Calculated properties

compound, space group, case, method, typical Hf–Hf NN distance [angstrom], typical distance d(Hf–Al) to the closest Al atom [angstrom], typical Al–Al NN distance [angstrom]
HfAl, Cmcm, "randomly placed Al atoms on Hf sites, 6.2 per 100 lattice sites, or 12% of the Hf sites", DFT-PBEsol, 3.12, 2.83, 2.62